| compound | symmetry | case | observed | theory | remark | result |
|---|---|---|---|---|---|---|
| AgBC4P4 | P-43m, #215 | - | - | r2SCAN | - | compression modulus 29 GPa |
| MgBa2S2I2 | I4/mmm, #139 | - | - | LDA | - | electron effective mass m* 0.47 m_e |
| LaRuSn3 | I4mm | (100) surface, 4.7 Å film | - | LDA | doubtful | D(E) averaged from about 0.2 eV below to about 0.2 eV above E_F 0.617 states/eV per atom |
| ordered ZnSiP0.5As1.5 | C2, #5 | - | - | PBEsol+D3(BJ) | - | ΔH_f -0.10 eV per atom |
| Zn2Ca3Sr4 | C2/m, #12 | (010)-oriented surface, 8.5 Å thin film | - | HSE06 | - | D(E) averaged from about 0.2 eV below to about 0.2 eV above E_F 0.974 states/eV per atom |
| rutile-type SiO2 | - | (101)-oriented surface, 9.0 Å thin film | SiO2 (amorphous): mean surface energy 0.259 J/m² (296 K, surface in air, HF solution calorimetry) | HSEsol | doubtful: it includes the strain energy of another functional's geometry | surface energy 2.36 J/m² |
| Al4Pt2RhRu | P4mm, #99 | (110)-oriented surface, 6.5 Å thin film | - | r²SCAN+SOC | - | work function φ 4.84 eV |
| TiRuCoAl | F-43m | (110) surface, 4.2 Å film | - | r2SCAN | doubtful: the k-mesh, or the interpolation on it, may be too coarse | D(E) averaged from about 0.2 eV below to about 0.2 eV above E_F 0.695 states/eV per atom |
| WSO2 | P4/mmm, #123 | - | - | r2SCAN | doubtful: the cell and its end members may not have kept one structure | mixing enthalpy with respect to Pm-3m WO3 and Pm-3m WS3 5.712 meV/atom |
| Ca6SeTe5 | C2/m, #12 | (010)-oriented surface, 19.8 Å thin film | - | r2SCAN | - | surface energy 0.66 J/m² |
| SnAl4Ag3Ba2 | C222, #21 | - | - | r²SCAN+SOC | - | D(E) averaged from about 0.4 eV below to about 0.4 eV above E_F 0.506 states/eV per atom |
| Cu2TlCsCl4 | I222, #23 | (100)-oriented surface, 11.1 Å thin film | - | HSE06 | - | calculated smallest direct gap 4.360 eV |
| CoRh3La8 | R-3m, #166 | V_La⁰ (next to 3 Rh), supercell of 24 atoms | - | PBEsol | - | D(E) averaged from about 0.4 eV below to about 0.4 eV above E_F 0.922 states/eV per atom |
| Sn3Au2Pd | R-3c, #167 | - | - | SevenNet-l3i5 (machine-learned potential) | - | ΔH_f -0.30 eV per atom |
| NiCa2 | Pnma, #62 | (010)-oriented surface, 7.9 Å thin film | - | r2SCAN | - | D(E) averaged from about 0.2 eV below to about 0.2 eV above E_F 0.790 states/eV per atom |
| MgRb3H5 | I4/mcm, #140 | Bi_Mg, 1 of 4 replaced | - | r²SCAN+D4 | - | net μ_spin per cell 1 μ_B; largest single-site spin moment (m_max) 0.257 μ_B |